Simulation summary

orthorhombic Y3Ge5 (031) / r2SCAN / surface energy: 0.85 J/m2
Yb3Sn5 (111) (Cmcm) / r2SCAN / surface energy: 0.61 J/m2
Ho5Tl2Sb2 (Cmce), (401) surface / r2SCAN / surface energy: 1.04 J/m2
Sc2SiTe (I41/amd), (001) surface / r2SCAN / surface energy: 0.69 J/m2
Rh2In5 (20-3) (C2/m) / r2SCAN+rVV10 / surface energy: 1.19 J/m2
MgZn3Se4 (103) (I-42m) / r2SCAN+rVV10 / surface energy: 0.70 J/m2
In5SnAs3Te (013) (P1) / r2SCAN+rVV10 / surface energy: 0.62 J/m2
MnGaGe (100) (P4/nmm) / r2SCAN / surface energy: 1.04 J/m2
ScGaO3 (21-30) (P63cm) / r2SCAN / surface energy: 1.29 J/m2
CuHg2GaS4 (010) (Cm) / r2SCAN / surface energy: 0.21 J/m2
Sr2LaCu4O8 (010) (Cmmm) / r2SCAN / surface energy: 0.91 J/m2
Cs2(O2)Br (C2/m), (010) surface / r2SCAN+rVV10 / surface energy: 0.25 J/m2
stannite Cu2ZnSiTe4 (103) (I-42m) / r2SCAN / surface energy: 0.44 J/m2
Y3InO6 (Ia-3), (111) surface / r2SCAN / surface energy: 1.01 J/m2
YMoN2 (101) (C2/m) / r2SCAN / surface energy: 1.06 J/m2
TbCu2In (100) (Fm-3m) / PBEsol / surface energy: 1.43 J/m2